Simulation summary

According to r2SCAN meta-GGA, H interstitial near the o-HfO<sub>2</sub>(100)/a-SiO<sub>2</sub> interface (site 6.1 Å deep in the orthorhombic HfO<sub>2</sub> from interface 2, bound to 1 O (charge +1) or to 2 Hf (charge -1)) (remark: one site in one model; a metastable level in HSE06; the H stays a proton, with its electrons on the stack's own atoms; the same calculation in HSE06 missed its lab check) has a transition level above valence band of orthorhombic HfO2 (0/-1) of 1.64 eV.